Calculated properties

r2SCAN meta-GGA predicts that ZrSrSi (space group Pmmn, No. 59) (remark: the magnetic order is undecided) has a largest site-resolved magnetic moment of 0.31 Bohr magnetons, a saturation magnetization of 0.02 T and a magnitude of the spin polarization at the Fermi level of 0.00 %.
r2SCAN meta-GGA gives VTi3Mg4N8 (space group R-3m, No. 166) a bulk modulus of 213 GPa.
r2SCAN meta-GGA predicts that PdCuAgO2 (space group P2, No. 3) has a cell volume per atom of 12.8 Å³/atom.
r2SCAN+U predicts that V2MnMg5O8 (space group Pm, No. 6) has a formation energy of -2.67 eV per atom.
r2SCAN+U gives VAs2O6 (space group P-31m, No. 162) a net magnetic moment μ of 0.00 Bohr magnetons per atom.
G0W0 from HSE06 with spin-orbit coupling gives BiGeTe3 (space group R-3) (start: HSE06) a class margin from G₀W₀ quasiparticle energies of 0.40 eV and a signed inversion gap at the G0W0 level (negative when bands are inverted) of 0.40 eV.
r2SCAN meta-GGA predicts that K3Na(SeS)(CO3) (space group P1) has a bulk modulus of 20 GPa.
r2SCAN meta-GGA predicts that IrNiMoSi2 (space group Pbcm, No. 57) has a formation energy of -0.45 eV per atom.